Task: estimate the DFT-HSE06 result for Fr3P2Cl9 [P-3m1].
Answer: calculated least direct gap 2.91 eV, calculated band gap with spin-orbit coupling 2.86 eV and calculated least direct gap with spin-orbit coupling 2.91 eV

Task: estimate the DFT-HSE06 result for TlHg₂InBr₄ [P1, no. 1].
Answer: calculated least direct gap 2.35 eV, calculated band gap with spin-orbit coupling 2.06 eV and calculated least direct gap with spin-orbit coupling 2.21 eV

Q: What does DFT-HSE06 give for Na2MnP2O7 [P1]?
A: The calculated least direct gap is 4.82 eV.

Q: What does DFT-HSE06 give for Rb2USCl5 [I4mm]?
A: The calculated least direct gap is 3.16 eV.

Task: estimate the DFT-HSE06 result for Cs₂YbCl₄ [I4/mmm, no. 139].
Answer: calculated least direct gap 2.83 eV, calculated band gap with spin-orbit coupling 2.20 eV and calculated least direct gap with spin-orbit coupling 2.20 eV

Q: What does DFT-HSE06 give for Ca₂MnInO₅ [P2₁, no. 4]?
A: The calculated least direct gap is 3.17 eV.

Task: estimate the r²SCAN+rVV10 result for C11H10O2 [P-1].
Answer: calculated least direct gap 2.85 eV

Q: What does DFT-HSE06 give for NaPbYBr6 [P-31c]?
A: The calculated least direct gap is 4.41 eV, the calculated band gap with spin-orbit coupling is 3.42 eV and the calculated least direct gap with spin-orbit coupling is 3.51 eV.

Q: What does DFT-HSE06 give for K₆ZnS₄ [P6₃mc, no. 186]?
A: The calculated least direct gap is 2.99 eV and the calculated band gap with spin-orbit coupling is 2.98 eV.

Task: estimate the DFT-r2SCAN result for La₄Si₂O₇S₃ [I4₁/amd, no. 141].
Answer: calculated least direct gap 3.00 eV

Q: What does DFT-HSE06 give for Ba₂FeO₃Br [P4/nmm, no. 129]?
A: The calculated least direct gap is 3.84 eV.

Task: estimate the DFT-HSE06 result for Sr₂Sn₃O₈ [C2/m, no. 12].
Answer: calculated least direct gap 4.48 eV, calculated band gap with spin-orbit coupling 4.11 eV and calculated least direct gap with spin-orbit coupling 4.48 eV

Task: estimate the DFT-HSE06 result for V4WS8 [P63/mmc].
Answer: calculated least direct gap 0.48 eV

Q: What does DFT-HSE06 give for Na₂In₂ZrS₆ [C2/m, no. 12]?
A: The calculated least direct gap is 2.25 eV and the calculated band gap with spin-orbit coupling is 2.19 eV.

Task: estimate the DFT-HSE06 result for Li₂TiCl₆ [R3̄, no. 148].
Answer: calculated least direct gap 3.44 eV and calculated band gap with spin-orbit coupling 3.39 eV

Q: What does DFT-HSE06 give for NaLiNpBr₆ [P3̄1c, no. 163]?
A: The calculated least direct gap is 3.04 eV.

Q: What does DFT-HSE06 give for NaLuPo₂ [R3̄m, no. 166]?
A: The calculated least direct gap is 2.14 eV, the calculated band gap with spin-orbit coupling is 0.72 eV and the calculated least direct gap with spin-orbit coupling is 1.23 eV.

Task: estimate the DFT-HSE06 result for Pb₂Cl₃F [C2/m, no. 12].
Answer: calculated least direct gap 4.21 eV, calculated band gap with spin-orbit coupling 3.74 eV and calculated least direct gap with spin-orbit coupling 3.87 eV

Q: What does DFT-HSE06 give for LiTlP₂O₇ [P2₁, no. 4]?
A: The calculated least direct gap is 4.56 eV, the calculated band gap with spin-orbit coupling is 4.26 eV and the calculated least direct gap with spin-orbit coupling is 4.56 eV.

Q: What does DFT-HSE06 give for Ba2CoRuO6 [I4/mmm]?
A: The calculated least direct gap is 1.69 eV.

Task: estimate the DFT-HSE06 result for Tl2PrScTe4 [P2/m] (remark: 4f levels left out).
Answer: calculated least direct gap 0.71 eV

Q: What does DFT-HSE06 give for Mn₂Fe(PO₄)₃ [C2/c, no. 15]?
A: The calculated least direct gap is 2.09 eV.

Q: What does DFT-HSE06 give for BaEuGa4O8 [Imm2]?
A: The calculated least direct gap is 0.74 eV.

Task: estimate the DFT-HSE06 result for YbRhF₆ [Fm3̄m, no. 225].
Answer: calculated least direct gap 4.01 eV

Q: What does DFT-HSE06 give for Hg(AsF₆)F [P2₁/c, no. 14]?
A: The calculated least direct gap is 4.65 eV, the calculated band gap with spin-orbit coupling is 4.42 eV and the calculated least direct gap with spin-orbit coupling is 4.49 eV.

Task: estimate the DFT-HSE06 result for CsMn(HSO4)(SO4)·2H2O [P1].
Answer: calculated least direct gap 5.75 eV

Task: estimate the DFT-HSE06 result for GaIrO4 [P21/c].
Answer: calculated least direct gap 1.25 eV

Task: estimate the DFT-HSE06 result for Zn₄CrSe₅ [Cm, no. 8].
Answer: calculated least direct gap 1.41 eV

Q: What does DFT-HSE06 give for Li₆NiH₈ [Fm3̄m, no. 225]?
A: The calculated least direct gap is 1.87 eV.

Q: What does DFT-HSE06 give for Ag₂SnF₈ [C2/m, no. 12]?
A: The calculated least direct gap is 2.71 eV and the calculated band gap with spin-orbit coupling is 2.58 eV.

Task: estimate the DFT-HSE06 result for Tl₄AtBr₃ [Cmmm, no. 65].
Answer: calculated least direct gap 2.35 eV, calculated band gap with spin-orbit coupling 1.79 eV and calculated least direct gap with spin-orbit coupling 1.79 eV

Task: estimate the r²SCAN+U result for orthorhombic ErCoO₃ (remark: 4f levels left out).
Answer: calculated least direct gap 2.00 eV